{"compound": "SiOCH, modeled as methylated amorphous SiO2 with 2.8 Si-CH3 and 1.4 OH per nm²", "system": "reaction [C2H3O2]* + RuCp2 → C5H5* + [C2H3O2]Ru(C5H5) (RuCp2 = bis(cyclopentadienyl)ruthenium) at a full inhibitor layer of acetic acid (bound by AcOH + OH* → C2H3O2* + H2O; 0.7 per nm²), at a gas pressure of 10 Pa, in a 1.45 nm² simulation cell", "method": "transition-state theory on HSE06-D3(BJ)//r²SCAN+rVV10", "remark": "not checked against measurements; a higher saddle may lie on the way; from a constrained structure, not a true saddle; one patch of a glass that a learned potential made; the by-product is still bonded; the slab may have a lower form; with estimated vibrations", "lg(r_net / s⁻¹) per site, competing pathways excluded, T = 150 °C": -38.9, "lg(r_net / s⁻¹) per site, competing pathways excluded, T = 250 °C": -31.6, "lg(r_net / s⁻¹) per site, competing pathways excluded, T = 350 °C": -26.5}